DFT results

## Cl-exchanged β-Si3N4(0001) (6.0 NH2 and 6.0 NH per nm², 6.0 NH2→Cl exchanges per nm²), one impact of a neutral 25 eV Ar atom, normal incidence, impact parameters 0.08 Å to H (0.7 Å above the surface) and 0.49 Å to N (0.1 Å below), slab at 0 K, depth measured from the topmost host atom, positive inward
r2SCAN molecular dynamics results
remark: one trajectory, not a mean
E_kin,slab(t = 35.9 fs): 5.44 eV
E_kin,slab(t = 44.3 fs): 11.40 eV
E_kin,slab(t = 87.8 fs): 6.43 eV
E_kin,slab(t = 123.7 fs): 5.54 eV
E_kin,slab(t = 169.5 fs): 7.60 eV
E_kin,slab(t = 199.6 fs): 5.38 eV